{"formula": "Ni₂IrTe₆", "sg": "P3̄1m", "xc": "r²SCAN+rVV10", "volume-normalised absorption cross-section of a small spherical particle in water over 400–700 nm [μm²/μm³]": 17, "volume-normalised absorption cross-section of a small spherical particle in water over 700–1350 nm [μm²/μm³]": 5.1}